{"formula": "Ba2HfO4", "sg": "I4/mmm, tetragonal", "case": "carriers: electrons, per-atom: 0.1", "xc": "r²SCAN", "superconducting critical temperature Tc with 0.1 added electrons per atom in r2SCAN [K]": 5.0, "anisotropic Tc at a doping of 0.1 electrons per atom (r2SCAN) [K]": 7.1, "electron-phonon coupling strength calculated with r2SCAN for 0.1 added electrons per atom": 0.76, "Allen-Dynes logarithmic average frequency ωln for n-type doping of 0.1 carriers per atom, calculated with r2SCAN [meV]": 11.0}
{"formula": "Ba2InO3F", "sg": "I4mm, tetragonal", "case": "carriers: electrons, per-atom: 0.1", "xc": "r²SCAN", "superconducting critical temperature Tc with 0.1 added electrons per atom in r2SCAN [K]": 10.8, "anisotropic Tc at a doping of 0.1 electrons per atom (r2SCAN) [K]": 11.3, "electron-phonon coupling strength calculated with r2SCAN for 0.1 added electrons per atom": 1.06, "Allen-Dynes logarithmic average frequency ωln for n-type doping of 0.1 carriers per atom, calculated with r2SCAN [meV]": 12.4}
{"formula": "Ruddlesden-Popper Ba2SnO4", "sg": "I4/mmm, tetragonal", "case": "carriers: electrons, per-atom: 0.1", "xc": "r²SCAN", "superconducting critical temperature Tc with 0.1 added electrons per atom in r2SCAN [K]": 14.7, "anisotropic Tc at a doping of 0.1 electrons per atom (r2SCAN) [K]": 33.7, "electron-phonon coupling strength calculated with r2SCAN for 0.1 added electrons per atom": 0.89, "Allen-Dynes logarithmic average frequency ωln for n-type doping of 0.1 carriers per atom, calculated with r2SCAN [meV]": 22.7}